| Crystal | Case | Method | Remark | Energy of co-adsorbing both molecules ahead of reaction (negative when bound) [eV] | Energy of reaction between isolated reactants and isolated products [eV] | Reaction energy ΔE, separated reactants → adsorbed products (before desorption) [eV] | E(both gaseous products desorbed) − E(both adsorbed) [eV] |
|---|---|---|---|---|---|---|---|
| α-cristobalite SiO2(101) with 4.9 single silanols per nm² | reaction O-Ni(iPr-amd)* + H2O + H2O → O-Ni(OH)* + HiPr-amd + H2O (co-reactant's ligand exchange; following O-H* + Ni(iPr-amd)2 → O-Ni(iPr-amd)* + HiPr-amd; the grafted Ni is bonded to one O and one OH of the surface; iPr-amd = N,N'-diisopropylacetamidinato), 1.63 nm² cell | HSE06-D3(BJ)//r2SCAN+rVV10 | not checked against measurements; the reference surface isn't in its lowest form; the reference surface relaxed to a lower form | -1.63 | 0.50 | -1.50 | 2.01 |